Within r²SCAN+rVV10, monoclinic ordered Sr3As0.5P1.5 (space group No. 14) is found to have a hole band mass in a direction inclined at 10° to [001] of 2.7 m_0, a mh* (∥ b) of 2.9 m_0 and a hole effective mass mh* at 10° from the (100) normal of 3.5 m_0. RbLaCdSe3 (space group Cmcm) was studied in r²SCAN+rVV10, where its a-axis hole mass mh,a equals 1.4 m_0, its mh* (∥ b) equals 1.5 m_0 and its c-axis hole effective mass equals 7.2 m_0. Within DFT (r2SCAN), Nd2NCl2F (space group Ibam) is found to have a c-axis hole effective mass of 0.64 m_0, an a-axis hole mass mh,a of 9.5 m_0 and a mh* (∥ b) of 48 m_0. K3CePu2O9 (space group Cm) was studied in DFT (r2SCAN), where its mh* (∥ b) equals 2.4 m_0 and its hole mass along an axis tilted 22° from [10−1] equals 17 m_0. monoclinic ScTm2Tl3Te6 (space group No. 12) was studied in r²SCAN+rVV10, where its hole effective mass perpendicular to the ab plane equals 0.14 m_0, its a-axis hole mass mh,a equals 0.28 m_0 and its mh* (∥ b) equals 0.28 m_0. Within DFT (r2SCAN), orthorhombic SnBeN2 (space group No. 33) is found to have a mh* (∥ b) of 0.48 m_0, an a-axis hole mass mh,a of 1.9 m_0 and a c-axis hole effective mass of 2.0 m_0. Within r²SCAN+U, triclinic Ti5Cr5La9CaO30 (space group No. 1) is found to have an a-axis hole mass mh,a of 2.3 m_0 and an effective hole mass at 14 degrees from the direction perpendicular to the a–c plane of 42 m_0. Within DFT (r2SCAN), tetragonal MgAgPO4 (space group No. 82) is found to have a hole effective mass mh* in the (001) plane of 11 m_0 and a c-axis hole effective mass of 5.5 m_0.